First-principles data

As hopping along Si¹⁺-Si¹⁺-O at a Si(110)/SiO2 interface, model A (entry 29: Si-Si 2.38 Å, Si-O-Si 143°) at -1.2% strain was studied in r2SCAN (VASP, relaxed, arrangements: 3, force limit: 0.015), where its energy change in the hop equals 0.780 eV.
Si hopping along Si⁰-Si³⁺-O at a Si(110)/SiO2 interface, model H (entry 17: Si-Si 2.34 Å, Si-O-Si 129°) at -3.0% strain was studied in PET-MAD (a learned potential), where its energy change in the hop equals 0.01 eV.